| formula | system | theory | remark | initial-state part of the C 1s shift (relative to C bonded to H and 2 O in gaseous HCOOH) [eV] |
|---|---|---|---|---|
| clean m-HfO$_{2}$(001) | C atom (in CHO2; bonded to H and 2 O) of reacted HCOOH (split into CHO2 (on Hf) and H (on O)), surface concentration Γ = 0.95 nm⁻² | r²SCAN ΔSCF on r²SCAN+rVV10 geometries | not checked against measurements; the surface is metastable, as it has a lower form; other products may be lower | 1.42 |